DFT results

ordered WS₀.₅Se₁.₅ [#187], ordering with P6̄m2 symmetry, 15% of pairs unlike by GFN1-xTB (tight binding) => relative energy taking the P3̄m1 atomic ordering with 20% unlike-species pairs as zero -8.788 meV atom⁻¹
ordered WSe₁.₅Te₀.₅ [#187], ordering with P3m1 symmetry, 15% of pairs unlike by DFT (LDA) (remark: doubtful: it includes the strain energy of another functional's geometry) => relative energy taking the P3̄m1 atomic ordering with 20% unlike-species pairs as zero 0.486 meV atom⁻¹
ordered WS₁.₅Se₀.₅ [#187], ordering with P6̄m2 symmetry, 15% of pairs unlike by r2SCAN+D3(BJ) => relative energy taking the P3̄m1 atomic ordering with 20% unlike-species pairs as zero 1.175 meV atom⁻¹